clean W(110) surface, reaction Hf(NMe2)4 → Hf(NMe2)3* + NMe2* (Hf(NMe2)4 = tetrakis(dimethylamido)hafnium) at a full inhibitor layer of 1-hexene (bound by BuCHCH2 → C6H11* + ½ H2; 3.4 per nm²), 1.48 nm² cell, gas at 10 Pa | transition-state theory on r²SCAN+rVV10 (remark: not checked against measurements; from a constrained structure, not a true saddle; with estimated vibrations) | log10 of the pre-exponential factor for the reaction from the adsorbed state in s⁻¹ at 250 °C: 8.2 | log10 of the surface reaction rate constant relative to the adsorbed state, k in s⁻¹, T = 250 °C: -28.4
clean Cu(111) surface, reaction [C6H5S]* + Ru(tmm)(CO)3 → [C6H5S]Ru(tmm)(CO)2* + CO (Ru(tmm)(CO)3 = tricarbonyl(trimethylenemethane)ruthenium) at a full inhibitor layer of benzenethiol (bound by PhSH → C6H5S* + ½ H2; 5.4 per nm²), less one molecule per cell,, 1.48 nm² cell, gas at 10 Pa | transition-state theory on r²SCAN+rVV10 (remark: not checked against measurements; a lower path may exist; from a constrained structure, not a true saddle; with estimated vibrations) | log10 of the pre-exponential factor for the reaction from the adsorbed state in s⁻¹ at 250 °C: 12.6 | log10 of the surface reaction rate constant relative to the adsorbed state, k in s⁻¹, T = 250 °C: -30.8
amorphous SiO2 film surface with an areal OH density of 4.1/nm², reaction O-[C3H9Si]* + GaCl3 → O-GaCl2* + [C3H9Si]Cl at a full inhibitor layer of (dimethylamino)trimethylsilane (bound by SiMe3(NMe2) + H* → SiC3H9* + C2H7N; 2.8 per nm²), 1.45 nm² cell, gas at 10 Pa | transition-state theory on r²SCAN+rVV10 (remark: not checked against measurements; one patch of a glass that a learned potential made; the slab has a lower form; with estimated vibrations) | log10 of the pre-exponential factor for the reaction from the adsorbed state in s⁻¹ at 250 °C: 13.1 | log10 of the surface reaction rate constant relative to the adsorbed state, k in s⁻¹, T = 250 °C: -2.0
bare Ru(0001), reaction [C6H5N]H* + Ru(acac)3 → [C6H5N]Ru(acac)2* + Hacac (Ru(acac)3 = tris(acetylacetonato)ruthenium) at a full inhibitor layer of aniline (bound by aniline → C6H6N* + ½ H2; 1.9 per nm²), 1.57 nm² cell, gas at 10 Pa | transition-state theory on r²SCAN+rVV10 (remark: not checked against measurements; the top may be a constrained point on the way into the layer; with estimated vibrations) | log10 of the pre-exponential factor for the reaction from the adsorbed state in s⁻¹ at 250 °C: 8.6 | log10 of the surface reaction rate constant relative to the adsorbed state, k in s⁻¹, T = 250 °C: 4.3